Computed values

When a nanosheet of ordered ZrSe1.5S1.5 (-1% in-plane biaxial strain) is calculated with DFT (LDA), the strain energy per atom is 1.956 meV/atom and the avg. in-plane σ2D (tension > 0) is -1.262 N/m.
We ran DFT-PBEsol on ordered Sn0.5625Si0.4375 [Cm] ((001) biaxial strain, ε = +3.6%) and found that its strain energy per atom is 18.73 meV/atom and its direction-averaged in-plane stress σip (positive for tension) is 2.931 GPa.